First-principles data

r²SCAN predicts that a (100) film of LiBeAs (about 9 Å thick (on the ordered crystal's own axes)) has an electron affinity of 3.0 eV. GGA-PBE predicts that a sheet of MoReS4 (space group Pmmn) (2 layers) has a density of states within about 0.2 eV of the Fermi level of 0.455 states/eV per atom. HSE predicts that an ultrathin sheet of GeSb₂Se₂Te₂ (space group R3m) (1 layer) has a theoretical band gap of 0.8 eV. optB88-vdW gives a sheet of GaTe (space group R3m) (2 layers) an electron affinity of 4.2 eV.